HSE06+D3(BJ) predicts that Te2Se in R3m (-1.2% biaxial strain in the (0001) plane) has a calculated band gap of 0.82 eV.

DFT-HSE06 predicts that ordered Cd0.25Hg0.25Zn0.5Se in #156 has a calculated band gap of 1.09 eV.

DFT (LDA) gives α-NaFeO2-type HfSrN2 in #166 (-1% biaxial strain in the (0001) plane) a calculated band gap of 0.00 eV.

TASK gives SnSi7 in Pmm2 (at 0.5 GPa) a calculated band gap of 0.68 eV.

DFT-HSE06 predicts that Na2KAs in #225 (on the lattice of KNa2Sb) has a calculated band gap of 0.59 eV.

sX-LDA gives Xe in #194 a calculated band gap of 6.83 eV. In the lab, Xe (solid) shows a band gap of 9.3 eV (solid, at zero pressure).

DFT-HSE06 predicts that OsO2 in P42/mnm has a calculated band gap of 0.00 eV.

DFT-r2SCAN predicts that Mo5Ta in #65 (+1% biaxial strain in the (001) plane) has a calculated band gap of 0.00 eV.

HISS gives Sr2BiBr in R-3m a calculated band gap of 1.33 eV.

DFT-HSE06 gives InBiF4 in #15 a calculated band gap of 3.28 eV.

DFT-HSE06 gives CuAg2C3N3SeS2 in Cm a calculated band gap of 3.18 eV.

sX-LDA gives WFeF6 in #225 a calculated band gap of 1.80 eV.